First-principles data

crystal & space group & case & theory & remark & result \\
\hline
Ag$_{2}$HgSiTe$_{4}$ & I-42m, #121 & - & r²SCAN & - & volume 31.6 Å3/atom \\
HfFe5 & Cmmm & - & PBEsol & - & near-Fermi-level density of states (DOS, window half-width ≈ 0.2 eV) 0.601 states/eV per atom; electron spin polarization in an energy window around E$_{F}$ -4.64 %; G$_{VRH}$ 74.42 GPa; Young's modulus E in the Hill approximation 197.9 GPa; maximum atom-resolved spin moment 2.270 μB; polycrystalline Poisson's ratio ν (Hill average) 0.330 \\
Cd$_{2}$WMoN$_{4}$ & P-6m2, #187 & - & HSE06 & - & near-Fermi-level density of states (DOS, window half-width ≈ 0.2 eV) 0.065 states/eV per atom \\
SnPtS$_{2}$Se$_{2}$ & P-3m1, #164 & - & r²SCAN+D3(BJ) & - & length of lattice vector a 3.687 angstrom; c-axis lattice parameter 11.46 angstrom; ρ$_{calc}$ 6.598 g/cm3; mean NN distance 2.541 angstrom; shortest Pt nearest-neighbour distance 2.504 angstrom; d$_{max}$ from Pt to its first coordination shell 2.504 angstrom \\
CaMgSe$_{2}$ & R-3m, #166 & - & PBEsol & - & volume 22.7 Å3/atom \\
WRu$_{5}$ & P-62m, #189 & - & HSE06 & - & lowest optical phonon frequency at Γ (imaginary shown as negative) 137.2 cm^-1 \\
Ta$_{2}$Nb$_{7}$ & C2/m, #12 & - & HSE06 & - & volume 17.9 Å3/atom \\
MgAlNS & P4/mmm, #123 & - & PBEsol & - & G$_{VRH}$ 103.7 GPa; Young's modulus E in the Hill approximation 244.8 GPa; C$_{11}$ 290.2 GPa; C$_{12}$ 45.59 GPa; C$_{13}$ 60.20 GPa \\
Mg$_{2}$Zn$_{3}$O$_{5}$ & I4/mmm, #139 & +1% biaxial strain parallel to (001) & PBEsol & without LO-TO splitting & highest Γ-point phonon frequency 595 cm^-1 \\
NbCo$_{3}$Si$_{4}$ & R3, #146 & - & PET-OMat-S (machine-learned potential) & - & ΔH$_{f}$ -0.35 eV per atom \\
Heusler MnCo$_{2}$Sb & - & - & HSEsol & - & calculated E$_{g}$ 0.00 eV \\
YIrH$_{6}$ & R-3m, #166 & - & PBEsol & - & m$_{e}$* 0.54 m_e \\
Al$_{4}$Ge & I4/m, #87 & - & PBEsol & - & lowest optical phonon frequency at Γ (imaginary shown as negative) 117.8 cm^-1 \\
Au$_{2}$CdZn$_{3}$AlGaS$_{8}$ & P1, #1 & - & r²SCAN & - & θ$_{D}$ from the mean sound velocity 256.5 K \\
YAgNi & Imma, #74 & - & SG4 & - & calculated E$_{g}$ 0.00 eV \\
Na2LiRhCl6 & R3 & - & PBEsol & without LO-TO splitting & highest Γ-point phonon frequency 331 cm^-1 \\
Cu$_{2}$GeS$_{2}$Se & Imm2, #44 & -1% biaxial strain parallel to (001) & r²SCAN+D3(BJ)-ATM & - & strain energy 1.156 meV atom⁻¹; mean in-plane stress σ$_{∥}$ (positive = tensile) -0.981 GPa \\
Hf$_{2}$ZrIr$_{6}$Pt$_{3}$ & C2/m, #12 & - & LDA & - & volume 15.0 Å3/atom \\
Zr3C2 & P-3m1 & - & r²SCAN & - & ΔH$_{f}$ -0.90 eV per atom \\
TiCo$_{4}$Au & F-43m, #216 & - & PBEsol & doubtful & calculated E$_{g}$ 0.00 eV \\
SrVF$_{6}$ & R-3m, #166 & +1% biaxial strain parallel to (11-20) & PBEsol+U & - & magnetization M 0.12 μB/atom \\
Zn$_{6}$S$_{2}$SeTe$_{3}$ & P3m1, #156 & - & r²SCAN+D3(BJ) & - & orientationally averaged effective hole mass (harmonic average) 0.306 m_e \\
Cu3Au-type TiIr$_{3}$ & - & (001) biaxial strain, ε$_{∥}$ = +2%, ε$_{⊥}$ = 0 & LDA & without LO-TO splitting & highest Γ-point phonon frequency 196 cm^-1 \\
HfZr$_{3}$Cu$_{2}$ & P4mm, #99 & - & r²SCAN+SOC & - & volume 19.1 Å3/atom \\